Ga2AsSb [P3m1] (at 2 GPa) was studied in HSE, where its calculated band gap equals 0.3 eV. In experiments on GaAs0.5Sb0.5 (alloy, F-43m) at ambient pressure, the band gap is 0.81 eV.